Simulation summary

r2SCAN predicts that B2NP [P-4m2] (-1% biaxial strain in the (001) plane) has a hole effective mass (harmonic mean over directions) of 0.299 mₑ, a strain energy E_s of 3.093 meV/atom and an average in-plane stress (tensile positive) of -5.511 GPa.

PBE gives rock-salt CsF [Fm-3m] (at 2 GPa) a hole effective mass (harmonic mean over directions) of 1.857 mₑ, a polycrystalline shear modulus in the Voigt-Reuss-Hill approximation of 11.02 GPa, an E_Hill of 29.51 GPa, a single-crystal elastic constant C11 of 57.97 GPa and a single-crystal elastic constant C12 of 17.01 GPa. When CsF (NaCl structure, Fm-3m) at ambient pressure is measured, the shear modulus is 9.61 GPa (polycrystal, 298 K, Voigt-Reuss-Hill average of single-crystal constants, from single-crystal elastic constants), the Young's modulus is 25.41 GPa (polycrystal, 298 K, Voigt-Reuss-Hill average of single-crystal constants, from single-crystal elastic constants), the C11 is 44.06 GPa (single crystal, 298 K, adiabatic, ultrasonic) and the C12 is 13.8 GPa (single crystal, 298 K, adiabatic, ultrasonic).